Simulation summary

## Cu2ThSi2 (I4/mmm, tetragonal), (104) face
r²SCAN results
surface energy γ: 1.47 J m⁻²

## MnCu2N2 (R-3m, rhombohedral), (01-12) face
r²SCAN results
surface energy γ: 0.98 J m⁻²

## MgSr2Se2F2 (I4/mmm, tetragonal), (110) face
r²SCAN results
surface energy γ: 0.25 J m⁻²

## YBO3 (R-3c, rhombohedral), (10-17) face
r²SCAN results
remark: perhaps lowered by a distortion
surface energy γ: 1.03 J m⁻²

## LuB2C2 (P4/mbm, tetragonal), (111) face
r²SCAN results
surface energy γ: 1.77 J m⁻²

## Zn23Be8PtTe32 (P-42m), (101) surface
r²SCAN results
surface energy γ: 0.33 J m⁻²

## V2TaHfNaGe2O (P4/nmm, tetragonal), (201) face
r²SCAN results
remark: perhaps lowered by a distortion
surface energy γ: 1.85 J m⁻²

## tetragonal perovskite HfSrO3, (001) face
r²SCAN results
surface energy γ: 1.34 J m⁻²

## AuCs2Si (I-42m, tetragonal), (100) face
r²SCAN results
surface energy γ: 0.11 J m⁻²

## Zr2Th (P6/mmm, hexagonal), (11-22) face
r²SCAN results
surface energy γ: 1.52 J m⁻²

## GeTe3 (P-3m1, trigonal), (02-21) face
r2SCAN+rVV10 results
surface energy γ: 0.24 J m⁻²

## Mg6Cu16Si7 (Fm-3m), (311) surface
GGA-PBEsol results
surface energy γ: 1.46 J m⁻²